Computed values

compound  symmetry  functional  remark  wavenumber of the most imaginary phonon mode [cm⁻¹]
Cu1 F5 Ge1  Immm, #71  DFT (r2SCAN)  has imaginary modes  -65